DFT-r2SCAN predicts that titanium monoaluminide (P4/mmm) (L1₀, compressive loading along [110], remaining stress components relaxed to zero) (remark: past the first instability in r2SCAN) has a length of the most stretched Ti–Ti bond at 26% compressive strain of 2.918 Å, a length of the most stretched Ti–Ti bond at 28% compressive strain of 2.937 Å and a length of the most stretched Ti–Ti bond at 30% compressive strain of 2.940 Å.